Simulation summary

We ran r2SCAN+rVV10 on the reaction P-O + HCl → P-Cl + H-O of one molecule with one P-O bond in glassy phosphosilicate network of composition Si32P4O74 with 0.125 P atoms per Si (at one 1.58 Å bond picked for a low transition state, with the attacked P bonded to 4 O, and the leaving O to 1 P and 1 Si at an angle of 137° to the bond, in the product) (remark: the glass is a bond-switching model) and found that its separation between the P under attack and the departing O is 3.03 angstrom, its distance between the attacked P and the Cl of the molecule is 1.98 angstrom, its separation between the incoming molecule's Cl and the transferred H is 4.25 angstrom and its leaving O–transferred H separation is 0.98 angstrom.
We ran r2SCAN+rVV10 on the reaction P-O + HF → P-F + H-O of one molecule with one P-O bond in BPSG with an atomic ratio B:P:Si = 3:2:14 (modeled as Si28B6P4O75) (at one 1.57 Å bond picked for a low transition state and for a low product, with the attacked P bonded to 4 O, and the leaving O to 1 P and 1 Si at an angle of 151° to the bond, in the product) (remark: the glass is a bond-switching model) and found that its separation between the P under attack and the departing O is 3.01 angstrom, its distance between the attacked P and the F of the molecule is 1.55 angstrom, its separation between the incoming molecule's F and the transferred H is 4.01 angstrom and its leaving O–transferred H separation is 0.97 angstrom.